Within PBEsol, LaInSi (Pmmm) is found to have a V/N of 24.5 Å3/atom.
Within PBEsol, Hf3CN2 (P-3m1, #164) is found to have a density of electronic states g(E) within roughly 0.2 eV on either side of the Fermi level of 0.270 states/eV per atom, an elastic modulus C12 of 140.5 GPa, an elastic modulus C13 of 162.9 GPa, an elastic modulus C44 of 206.5 GPa, a direction-averaged Drude plasma frequency of 7.632 eV and an ab-plane unscreened plasma frequency of 7.665 eV.
Within B1WC, NaLi2AsBr6 (R-3, #148) is found to have a calculated electronic band gap of 4.07 eV.
Ag2CuSbTe4 (I-42m, #121) (+2% strain applied along the [100] axis) was studied in PBEsol, where its minimum optical phonon frequency ω_min at the Γ point (imaginary modes negative) equals 37.34 cm^-1.
Y2Pd2Ge (Immm) was studied in PBEsol, where its V/N equals 20.0 Å3/atom.
Within WC, Hf2ZrZn3Al6 (C2/m, #12) is found to have a V/N of 16.3 Å3/atom.
Within HSE06, BaRu2GeAs (I4mm, #107) is found to have a calculated electronic band gap of 0.00 eV.
Within SevenNet-0 (machine-learned potential), Na2AuBi (Cmcm) (remark: without LO-TO splitting) is found to have a maximum zone-center phonon frequency (no LO-TO splitting) of 154 cm^-1.